We ran r2SCAN on a-Hf0.5Si0.5O1.22N0.52 on top of GaN (remark: a learned potential made the glass) and found that its mass density of the insulator is 6.02 g cm⁻³ and its optical permittivity of the dielectric is 3.73.
When a vertical SnSe2/In2Se3-tet heterostructure of monolayers is calculated with r²SCAN+rVV10 with HSE06 band edges (remark: unreliable, as it has next to no gap; this method failed a lab check: barrier for holes), the valence band offset ΔE_v (positive if lower in the top layer) is 0.956 eV.
We ran r²SCAN+rVV10 with HSE06 band edges on rhombohedral RbIO3 (11-20) deposited on trigonal MgBr2 (0001) and found that its valence band offset ΔE_v (positive if lower in the substrate) is 1.55 eV and its conduction band offset ΔE_c (positive if lower in the substrate) is -0.318 eV.
When cubic ScAl3 (110) on orthorhombic NaAlF4 (010) is calculated with r²SCAN+rVV10, the shortest interatomic distance across the interface is 2.31 angstrom and the interfacial dipole is 1.61 eV.